Computed values

Crystal; Case; Theory; Remark; Core-level I 3d5/2 binding energy (from the vacuum level of the adsorbate-free surface, calibrated to one measured line) [eV]
am-SiO2 with a surface OH concentration of 4.1 per nm²; "I atom (in H2ISi; bonded to Si; accepting an H bond from O) of the adsorbed product of the step O-H* + SiH2I2 → O-SiH2I* + HI, adsorbed at a surface density of 0.69 × 10¹⁴ per cm²"; HSE06 ΔSCF on r2SCAN+rVV10 geometries; "its lab check passed, but had no case like this; one small patch, and a learned potential made the glass; the surface is metastable, as it has a lower form; the product may have lower forms"; 626.35